Calculated properties

Formula & Space group & System & Method & Remark & Result \\
\hline
amorphous HfO2 with 6.7 OH per nm² & - & reaction SiMe3(OMe) → SiMe3* + OMe* (with further changes of bonds; SiMe3(OMe) = methoxytrimethylsilane), 1.19 nm² cell & ωB97M-V//r²SCAN+rVV10 & not checked against measurements; one patch of a glass that a learned potential made; other bonds change too & ΔE, separated reactants → adsorbed products -1.52 eV \\
gas-phase negative ion formation via e⁻ + AlF(OH) → Al(OH) + F⁻ & - & - & ωB97M-V//ωB97X-D3(BJ) & not checked against measurements & thermochemical onset at 0 K 1.08 eV \\
scission of surface-bound RuCl₂(CO)₂ into surface-bound RuCl₂(CO) and CO on Ru(0001) predosed with O to 9.8 atoms/nm² & - & 1.02 nm² cell & r²SCAN+rVV10//rev-vdW-DF2 & the same calculation in rev-vdW-DF2 missed its lab check on clean surfaces' barriers; the barrier may be too high, as the path starts above the reactants' lowest state & transition-state energy relative to the adsorbed reactant 1.06 eV; ETS(covered) − ETS(clean), both relative to the gas phase 3.00 eV \\
polar Pca2₁ Hf₀.₅Zr₀.₅O₂ containing Ca on 6.25% of cation sites together with compensating O-site vacancies on 3.12% of O sites & - & (001) film at +2% biaxial strain, one quasi-random Hf15Zr15Ca2O62 cell & r²SCAN+rVV10 & - & average AIM (Bader) charge of Ca 1.59 e; average AIM (Bader) charge of Hf 2.73 e; average AIM (Bader) charge of Zr 2.68 e; average AIM (Bader) charge of O -1.36 e \\
HCl adsorbed on Si-terminated IrSi(011) (axes b < a < c) & - & - & r²SCAN+rVV10//rev-vdW-DF2 & the same calculation in rev-vdW-DF2 missed its lab check & adsorption energy (negative values indicate binding) -0.39 eV \\
Si(111) with an on-top H monolayer (one per top Si) in which Br replaces H at an areal density of 2.6 nm⁻² & - & recoil ejection of Br from the surface, kick along the outward normal to the Br atom, which has 1 Br-Si bond to the surface and is outermost, 1.15 nm² cell at 0 K, one trajectory after a recoil of 4.817 eV & r²SCAN molecular dynamics & - & maximum restoring force on the Br atom 2.35 eV/Å; upward shift of the bromine atom where the force is largest 0.73 Å; polar emission angle as the Br comes clear of the surface 0 deg; in-plane Ek of the Br recoil as it escapes the surface 0.00 eV; E_kin of the slab at the instant the ejected Br clears the surface 0.42 eV; maximum displacement magnitude among slab atoms when the Br recoil has just cleared the surface 0.29 Å \\
AlRu & Pm-3m, No. 221 & freestanding (110) thin film (t = 2.32 nm), 11 atomic layers & PBEsol + non-self-consistent spin-orbit coupling on rescaled r²SCAN geometries & functionals differ widely on its moments & density of states at the Fermi level 0.818 states/(eV atom) \\
process TiH₂(g) + e⁻ → TiH(g) + H⁺(g) + 2e⁻ & - & - & B2GP-PLYP-D3(BJ)//ωB97X-D3(BJ) & not checked against measurements & thermochemical onset at 0 K 16.23 eV \\
second transition state in the aqueous oxidation of the Si-C bond of SiF3-CH3 (a cluster model of a low-k organosilicate) by HO2⁻ & - & 3 further explicit waters, etchant at 1 mol/L, multistep oxidation; at this point: Si-O forms, C-O forms, Si-C breaks, O-O breaks and H transfer & ωB97M-V/SMD//B3LYP-D4 & probably too high, as this functional overestimates saddles with a long O-O bond & Si–C(leaving group) Wiberg bond index 0.39; IAO net charge q(Si) of the central atom 2.00 e; net atomic charge of the leaving C from IAO population analysis -0.71 e \\
a-InGaO (In:Ga = 3:1) & - & O atom (bonded to 3 In; to 4 In without the defect; 1.84 Å from the defect) at interstitial H (charge +1; as a hydroxyl; nearest metals In at 2.6 Å, In at 2.7 Å, In at 2.8 Å, In at 2.9 Å and In at 3.0 Å) & LAK on r²SCAN geometries & such values missed their lab check; a learned potential made the glass; includes a lasting rearrangement of the glass & C_Q(¹⁷O) 4.09 MHz \\
shorted metal-ferroelectric-metal structure of Pca2_1 ZrO₂(001) with Hf-terminated HfN(111) as top and bottom electrodes & - & 8 cation planes thick, rock-salt HfN strained to fit the film, abrupt single-domain model, polarization counted from cubic fluorite & TASK on r²SCAN+rVV10 geometries & not checked against measurements; a band edge is near the Fermi level in r2SCAN+rVV10, so carriers may spill into the film & out-of-plane internal field E_int in the film (positive if parallel to the polarization) -5.7 MV/cm \\
the reaction Al(C2H5)2(acac)* → Al(C2H5)(acac)* + C2H5* on Al/Ni-terminated NiAl(110) & - & acac: acetylacetonate & r²SCAN+rVV10//rev-vdW-DF2 & this method puts whole depositions too far uphill & ΔE of reaction with adsorbates at infinite separation 0.07 eV \\
cubic GaP & - & vacancy on the P sublattice (VP), charge +2, spin 1/2, about C3v symmetry, nucleus: P with 4 Ga at 2.35 to 2.37 Å, 5.77 Å from the atom with the most spin, mean of 6 alike & DD-PBE0 on HSE06 geometries & this charge is never the stable one; the isotropic part lacks core polarization & A_iso(³¹P) 13.8 MHz; b(³¹P) (A∥ = a + 2b) 1.22 MHz \\
LuSi & Cmcm & randomly placed Lu vacancies, 6.2 per 100 lattice sites, or 12% of the Lu sites & r²SCAN on PBEsol geometries & - & approximate Lu share of the projected DOS at the Fermi level 85 %; approximate Si share of the projected DOS at the Fermi level 15 % \\
amorphous InGaZnO4 & - & O atom (neighbours Ga at 1.81 Å (which has 4 O), Zn at 1.97 Å (5 O), In at 2.10 Å (4 O); 3.81 Å from the defect) at interstitial H (charge -1; as H on metal; nearest metals Ga at 1.8 Å, In at 2.0 Å, Zn at 2.3 Å, Ga at 2.9 Å and In at 3.2 Å) & LAK ΔSCF on r²SCAN geometries & not checked against measurements; a learned potential made the glass; usually not the lowest form at this charge; includes a lasting rearrangement of the glass; without the cell's charged background, about 0.2 eV higher per unit of positive charge & EB(O 1s) − ⟨EB(O 1s, defect-free film)⟩ -0.09 eV \\
gaseous CF3CH2I⁺ & - & doublet, cation of: 1,1,1-trifluoro-2-iodoethane & ωB97X-D3(BJ) & - & zero-point energy correction 1.144 eV; ω_min (harmonic) 76 cm⁻¹; ω_max (harmonic) 3143 cm⁻¹ \\